Mg3Y3RhSi2 (space group P-62m, hexagonal); optB86b-vdW; average volume per atom: 20.9 A^3/atom
As2CuO4 (space group P4/ncc, tetragonal); HISS (remark: not the ground state); highest spin moment of any atom: 0.749 μB